{"compound": "amorphous Ga-Zn-O with Ga:Zn = 2:1", "system": "O atom (bonded to 2 Ga and 1 Zn; 3.76 Å from the defect) at interstitial H (charge +1; as a hydroxyl; nearest metals Ga at 2.5 Å, Ga at 2.6 Å, Ga at 2.7 Å, Zn at 2.9 Å and Ga at 2.9 Å)", "method": "HSE06 on r2SCAN geometries", "remark": "such values missed their lab check; a learned potential made the glass; includes a lasting rearrangement of the glass", "quadrupole coupling C_Q of ¹⁷O [MHz]": 5.53}
{"compound": "clean W(110) surface after uptake of 4.7 Br atoms/nm²", "system": "reaction Br(g) → Br(surface), 0.85 nm² supercell", "method": "rev-vdW-DF2//r2SCAN+rVV10", "remark": "r2SCAN+rVV10 missed its lab check", "mean reaction energy (from zero up to this coverage) [eV]": -3.87}
{"compound": "Si", "system": "Ga_Si–Mn_i center, charge +1, spin 5/2, about C3v symmetry, nucleus: Si with 4 Si at 2.35 to 2.36 Å, 4.62 Å from the atom with the most spin, mean of 3 alike", "method": "r2SCAN on HSE06 geometries", "net spin on the atom (in its Voronoi cell) [electrons]": 0.008}
{"compound": "alpha-quartz SiO2", "system": "S_O–v_Si center, charge 0, C1 symmetry, atom: the defect's S, with 2 O and 1 Si as neighbours", "method": "r2SCAN", "remark": "the defect's name may not fit its relaxed structure", "single-atom (Einstein) wavenumber (stiffest axis, with all other atoms held) [cm-1]": 530, "single-atom (Einstein) wavenumber (middle axis, with all other atoms held) [cm-1]": 514, "single-atom (Einstein) wavenumber (softest axis, with all other atoms held) [cm-1]": 369}